- Ge4K2NaPt (Pmmn, no. 59): r2SCAN+rVV10 formation energy from the elements -0.28 eV atom⁻¹
- Ag2GaHo (Fm-3m, no. 225): r2SCAN formation energy from the elements -0.33 eV atom⁻¹
- PtS2 (P-3m1, no. 164): HSE06+D3 formation energy from the elements -0.42 eV atom⁻¹ [experiment: formation enthalpy = -110.9 kJ/mol (hexagonal, 298 K)]
- Al2CdO4 (I-4, no. 82): r2SCAN formation energy from the elements -2.66 eV atom⁻¹ [experiment: Al2CdO4 (phase not stated): formation enthalpy = -1919 kJ/mol, or -2.8413 eV/atom (298 K)]
- MgZn12 (R-3): r2SCAN formation energy from the elements 0.02 eV atom⁻¹
- tetragonal BaC2 (I4/mmm): HSE06 formation energy from the elements 0.03 eV atom⁻¹ [experiment: formation enthalpy = -74.9 kJ/mol (298.15 K)]
- Be2CaSi2Th (P-3m1, no. 164): r2SCAN formation energy from the elements -0.54 eV atom⁻¹
- F6Hg3PtSe2 (P-3m1, no. 164): r2SCAN+D4 formation energy from the elements -1.22 eV atom⁻¹
- CsErCdTe3 (Cmcm): r2SCAN formation energy from the elements -1.29 eV atom⁻¹
- Sc3IrC4 (Immm): r2SCAN formation energy from the elements -0.62 eV atom⁻¹
- INa (F-43m, no. 216): r2SCAN+rVV10 formation energy from the elements -1.36 eV atom⁻¹ [experiment: INa (Fm-3m): formation enthalpy = -288 kJ/mol (298 K)]
- Co2O4Zn (P2/m, no. 10): r2SCAN+U formation energy from the elements -1.26 eV atom⁻¹
- Al2CuSbTe2 (I-4m2, no. 119): r2SCAN formation energy from the elements -0.36 eV atom⁻¹
- ordered In1.5Al0.5Se2.5S0.5 (Pm, no. 6): r2SCAN+rVV10 formation energy from the elements -0.76 eV atom⁻¹
- rhombohedral AsF6Na: r2SCAN formation energy from the elements -2.58 eV atom⁻¹
- BH4Li (Cc, no. 9), spin-paired calculation: r2SCAN formation energy from the elements -0.35 eV atom⁻¹ [experiment: BH4Li (Pnma): formation enthalpy = -45.9 kcal/mol (298.15 K)]
- AsLiMoO6 (R3, no. 146): r2SCAN formation energy from the elements -1.75 eV atom⁻¹
- AsB5Ca (P4mm, no. 99): r2SCAN formation energy from the elements -0.03 eV atom⁻¹
- BiSbYb (Cmcm, no. 63): PBE formation energy from the elements -0.58 eV atom⁻¹
- Hg7In4 (P4/mmm): r2SCAN formation energy from the elements 0.03 eV atom⁻¹
- CdH2O2 (Fdd2, no. 43): r2SCAN+D4 formation energy from the elements -1.12 eV atom⁻¹ [experiment: CdH2O2 (P-3m1): formation enthalpy = -560.7 kJ/mol (298.15 K, precipitated)]
- GeOSe (Cmc21, no. 36): r2SCAN+rVV10 formation energy from the elements -1.02 eV atom⁻¹
- AuO8Se2Tl (C2/m, no. 12): r2SCAN formation energy from the elements -0.59 eV atom⁻¹
- chalcopyrite AgAlTe2: r2SCAN formation energy from the elements -0.44 eV atom⁻¹
- FLiMoO3 (P21/m, no. 11): HSE06 formation energy from the elements -2.23 eV atom⁻¹
- As2CaO7Sr (C2, no. 5): r2SCAN+rVV10 formation energy from the elements -2.30 eV atom⁻¹
- Be2P3Zn2 (R-3m, no. 166): r2SCAN formation energy from the elements -0.21 eV atom⁻¹
- AsHLi2Ni (R3m, no. 160): r2SCAN formation energy from the elements -0.43 eV atom⁻¹
- Ag2F8SrZr (I422, no. 97): r2SCAN formation energy from the elements -3.14 eV atom⁻¹
- In2Se2Te3 (Cmc21, no. 36): r2SCAN+rVV10 formation energy from the elements -0.41 eV atom⁻¹
- MgHfH4 (P4/mmm): rev-vdW-DF2 formation energy from the elements -0.34 eV atom⁻¹
- Cs2O4W (Pnma, no. 62): r2SCAN formation energy from the elements -2.38 eV atom⁻¹